DFT-PBEsol predicts that a single Rh adatom at an A step (with a square microfacet) of Rh(111) has a nearest-neighbour distance to Rh at the foot of the step of 2.51 Å, an adatom Bader charge at the step's foot of 0.00 e and a magnitude of the Hirshfeld spin moment at the step's foot of 0.00 μ_B.